DFT results

- elementary step CH3OH* → CH2OH* + H* on CO-covered Ru(10-15) with 8.9 preadsorbed CO per nm², cell cross-section 1.35 nm^2: harmonic transition-state theory on RPBE//rev-vdW-DF2 (remark: the barrier may be too high, as the path starts above the reactants' lowest state; the layer rearranges into a higher form than its reference, and a lower one may exist; the search may have missed a lower arrangement of the layer) log10 of the reverse reaction rate per site in s⁻¹ at unit coverages and 300 °C 10.4
- elementary step Al(CH3)3* → Al(CH3)2* + CH3* on NiAl(110) (Al/Ni termination) precovered with 5.3 CH3 per nm², cell cross-section 0.94 nm^2: harmonic transition-state theory on optB88-vdW//rev-vdW-DF2 (remark: the same calculation in rev-vdW-DF2 missed its lab check on clean surfaces' barriers; the saddle has no imaginary mode on a rigid slab) log10 of the reverse reaction rate per site in s⁻¹ at unit coverages and 300 °C 9.0
- elementary step HCOOH* → HCOO* + H* on (CH3)3CN-covered Mo(321) with 3.0 preadsorbed (CH3)3CN per nm², cell cross-section 1.67 nm^2: harmonic transition-state theory on r2SCAN+rVV10//rev-vdW-DF2 (remark: the same calculation in rev-vdW-DF2 missed its lab check on clean surfaces' barriers; the layer rearranges into a higher form than its reference, and a lower one may exist; the layer has a lower arrangement that the search missed; counts from the reactant's rearranged layer; the search may have missed a lower arrangement of the layer) log10 of the reverse reaction rate per site in s⁻¹ at unit coverages and 300 °C -5.8
- elementary step CO2* → CO* + O* on O-covered Rh(111) with 9.9 preadsorbed O atoms per nm², cell cross-section 1.01 nm^2: harmonic transition-state theory on optB88-vdW//rev-vdW-DF2 (remark: the same calculation in rev-vdW-DF2 missed its lab check on clean surfaces' barriers; the layer rearranges into a higher form than its reference, and a lower one may exist; the search may have missed a lower arrangement of the layer) log10 of the reverse reaction rate per site in s⁻¹ at unit coverages and 300 °C 3.2
- the reaction SiH3CH3* → SiH2CH3* + H* on Si-terminated TaSi2(10-12) precovered with 7.9 CH3 per nm², 1.53 nm² cell: harmonic transition-state theory on optB88-vdW//rev-vdW-DF2 (remark: the same calculation in rev-vdW-DF2 missed its lab check on clean surfaces' barriers; the surface itself rearranges; the layer rearranges into a higher form than its reference, and a lower one may exist; an adsorbed state may be short-lived; the layer has a lower arrangement that the search missed; counts from the reactant's rearranged layer; the top may be too high, as its layer is in a higher form than the reactant's; only an estimate, as no saddle converged) log10 of the reverse reaction rate per site in s⁻¹ at unit coverages and 300 °C 7.0
- the reaction SiHCl3* → SiHCl2* + Cl* on Si-terminated PtSi(011) (axes b < a < c) precovered with 5.1 F per nm², 1.58 nm² cell: harmonic transition-state theory on r2SCAN+rVV10//rev-vdW-DF2 (remark: the same calculation in rev-vdW-DF2 missed its lab check on clean surfaces' barriers; the surface itself rearranges; the layer rearranges into a higher form than its reference, and a lower one may exist) log10 of the reverse reaction rate per site in s⁻¹ at unit coverages and 300 °C -2.5
- the reaction SiH3CH3* → CH3* + SiH3* on Si-terminated tetragonal MoSi2(112) precovered with 6.5 Br per nm², 1.24 nm² cell: harmonic transition-state theory on rev-vdW-DF2 (remark: this method missed its lab check on clean surfaces' barriers; the surface itself rearranges; the layer rearranges into a higher form than its reference, and a lower one may exist; the layer has a lower arrangement that the search missed) log10 of the reverse reaction rate per site in s⁻¹ at unit coverages and 300 °C -10.2
- decomposition of Ir(CO)* to Ir* + CO* on Si-terminated IrSi(011), axes b < a < c, pre-dosed with 15.3 Si per nm², cell cross-section 1.57 nm^2: harmonic transition-state theory on r2SCAN+rVV10//rev-vdW-DF2 (remark: the same calculation in rev-vdW-DF2 missed its lab check on clean surfaces' barriers; the surface itself rearranges; an adsorbed state may be short-lived; the barrier may be far too high, as the path may not begin at the reactant's lowest pose; the layer is metastable; only an estimate, as no saddle converged) log10 of the reverse reaction rate per site in s⁻¹ at unit coverages and 300 °C 10.7
- the reaction MoO(NH3)Cl4* → MoO(HCl)(NH2)Cl3* on Mo/N-terminated β-Mo2N(001): harmonic transition-state theory on RPBE//rev-vdW-DF2 log10 of the reverse rate constant in s⁻¹ at 300 °C 10.2
- bond scission of adsorbed Al(CH3)3F that gives Al(CH3)3* and F* on platinum (111): harmonic transition-state theory on r2SCAN+rVV10//rev-vdW-DF2 (remark: the same calculation in rev-vdW-DF2 missed its lab check on barriers; a bond is so stretched that an adsorbate may be little more than its pieces; a lower minimum than the products' lies just after the saddle) log10 of the reverse reaction rate per site in s⁻¹ at unit coverages and 300 °C 12.1
- the reaction AlH(CH3)2* → Al(CH3)2* + H* on Al-terminated RuAl(100) precovered with 2.5 (EtCp) per nm², 1.61 nm² cell: harmonic transition-state theory on optB88-vdW//rev-vdW-DF2 (remark: the same calculation in rev-vdW-DF2 missed its lab check on clean surfaces' barriers; the layer rearranges into a higher form than its reference, and a lower one may exist; an adsorbed state may be short-lived; the search may have missed a lower arrangement of the layer) log10 of the reverse reaction rate per site in s⁻¹ at unit coverages and 300 °C 9.2
- the reaction O2* → 2 O* on Ir(211) precovered with 1.6 acac per nm², 1.82 nm² cell, acac: acetylacetonate: harmonic transition-state theory on optB88-vdW//rev-vdW-DF2 (remark: the same calculation in rev-vdW-DF2 missed its lab check on clean surfaces' barriers; the layer has a lower arrangement that the search missed; the search may have missed a lower arrangement of the layer; no saddle was found on the path; may be too fast, as any rise to the separated fragments isn't counted) log10 of the reverse reaction rate per site in s⁻¹ at unit coverages and 300 °C -9.8
- SiH3SiH* → SiH3* + SiH* step on the Ni/Si-terminated NiSi(010) slab (bulk axes ordered b < a < c): harmonic transition-state theory on optB88-vdW//rev-vdW-DF2 (remark: the same calculation in rev-vdW-DF2 missed its lab check on barriers; a pose with a barely broken bond is lower; the saddle has no imaginary mode on a rigid slab; the saddle is mainly another motion than the bond's breaking) log10 of the reverse reaction rate per site in s⁻¹ at unit coverages and 300 °C 8.1
- reaction Ru(Me-amd)2(CO)2* → Ru(Me-amd)2(CO)* + CO* on Ru/Si-terminated CsCl-type RuSi(110), Me-amd: N,N'-dimethylacetamidinate: harmonic transition-state theory on RPBE//rev-vdW-DF2 (remark: the barrier may be too low, as DFT didn't follow the whole path) log10 of the reverse reaction rate per site in s⁻¹ at unit coverages and 300 °C -2.2, log10 of the reactive sticking coefficient at 300 °C -21.4
- reaction ZrBr* + H* → Zr* + HBr* on Al-terminated D023-ZrAl3(110): harmonic transition-state theory on r2SCAN+rVV10//rev-vdW-DF2 (remark: the same calculation in rev-vdW-DF2 missed its lab check on barriers) log10 of the reverse reaction rate per site in s⁻¹ at unit coverages and 300 °C 12.8
- the reaction Cu(P(CH3)3)(Cp)* + H* → Cu(P(CH3)3)* + CpH* on Al/Cu-terminated θ-CuAl2(101): harmonic transition-state theory on r2SCAN+rVV10//rev-vdW-DF2 (remark: the same calculation in rev-vdW-DF2 missed its lab check on barriers; only an estimate, as no saddle converged) log10 of the reverse reaction rate per site in s⁻¹ at unit coverages and 300 °C 2.1
- Si2H6* + Cl* → SiH3SiH2* + HCl* step on the (110) surface of CoSi2 with mixed Co/Si termination: harmonic transition-state theory on rev-vdW-DF2 (remark: this method missed its lab check on barriers; a bond is so stretched that an adsorbate may be little more than its pieces; only an estimate, as no saddle converged; a reactant or product has no intact minimum) log10 of the reverse reaction rate per site in s⁻¹ at unit coverages and 300 °C -0.7
- reaction Hf(NH3)CpCl3* → Hf(NH2)CpCl3* + H* on Hf/N-terminated HfN(100): harmonic transition-state theory on r2SCAN+rVV10//rev-vdW-DF2 (remark: the same calculation in rev-vdW-DF2 missed its lab check on barriers; the barrier may be far too high, as the path may not begin at the reactant's lowest pose) log10 of the reverse reaction rate per site in s⁻¹ at unit coverages and 300 °C -12.2
- surface reaction SiH3Cl(ads) → SiH3(ads) + Cl(ads) on Co/Si-terminated CoSi(100) initially covered with CO at 3.4 per nm², cell cross-section 1.17 nm^2: harmonic transition-state theory on optB88-vdW//rev-vdW-DF2 (remark: the same calculation in rev-vdW-DF2 missed its lab check on clean surfaces' barriers; the barrier may be too high, as the path starts above the reactants' lowest state) log10 of the reverse reaction rate per site in s⁻¹ at unit coverages and 300 °C 7.7, log10(reaction probability per collision from the gas) at 300 °C, site blocking by the layer ignored 0.0
- elementary step SiHCl3(ads) → SiHCl2(ads) + Cl(ads) on CH2CHCH2-precovered (2.9 nm⁻²) δ-Ni2Si(100) with Ni termination, indexed in the b < a < c setting, cell cross-section 1.05 nm^2: harmonic transition-state theory on optB88-vdW//rev-vdW-DF2 (remark: the same calculation in rev-vdW-DF2 missed its lab check on clean surfaces' barriers; the barrier may be too high, as the path starts above the reactants' lowest state; the layer rearranges into a higher form than its reference, and a lower one may exist) log10 of the reverse reaction rate per site in s⁻¹ at unit coverages and 300 °C 2.9, log10(reaction probability per collision from the gas) at 300 °C, site blocking by the layer ignored -2.5
- H transfer to the surface (Si3H8* → SiH3SiH2SiH2* + H*) on the Si-terminated Mo3Si(110) slab with a preadsorbed F layer of 14.8 atoms nm⁻², cell cross-section 1.35 nm^2: harmonic transition-state theory on rev-vdW-DF2 (remark: this method missed its lab check on clean surfaces' barriers; the surface itself rearranges; the layer rearranges into a lower form than its reference; the layer has a lower arrangement that the search missed; counts from the reactant's rearranged layer; the top may be too high, as its layer is in a higher form than the reactant's; may include a further rebuilding of the surface) log10 of the reverse reaction rate per site in s⁻¹ at unit coverages and 300 °C 4.8
- reaction AlH(CH3)2* → AlH(CH3)* + CH3* on Al-terminated γ-TiAl(110) precovered with 17.5 Al per nm², cell cross-section 1.37 nm^2: harmonic transition-state theory on optB88-vdW//rev-vdW-DF2 (remark: the same calculation in rev-vdW-DF2 missed its lab check on clean surfaces' barriers; the barrier may be far too high, as the top wasn't joined to the reactant; no saddle, as the path falls straight to the products) log10 of the reverse reaction rate per site in s⁻¹ at unit coverages and 300 °C 8.5, log10 of the reactive sticking coefficient at 300 °C 0.0
- SiH2I2* → SiHI2* + H* on the Si-terminated NbSi2(10-12) surface: harmonic transition-state theory on optB88-vdW//rev-vdW-DF2 (remark: the same calculation in rev-vdW-DF2 missed its lab check on barriers; the barrier may be far too high, as the top wasn't joined to the reactant; it probably has a faster way to split; no saddle, as the path falls straight to the products; further bonds break past the saddle) log10 of the reverse reaction rate per site in s⁻¹ at unit coverages and 300 °C 7.2
- splitting of surface-bound SiFI3 into surface-bound SiI3 and one fluorine adatom on the silicon/titanium-terminated (131) face of C54 TiSi2 (a-axis shortest, c-axis longest): harmonic transition-state theory on optB88-vdW//rev-vdW-DF2 (remark: the same calculation in rev-vdW-DF2 missed its lab check on barriers; the path may rise further; it probably has a faster way to split; only an estimate, as no saddle converged) log10 of the reverse reaction rate per site in s⁻¹ at unit coverages and 300 °C -3.2, log10 of the reactive sticking coefficient at 300 °C 0.0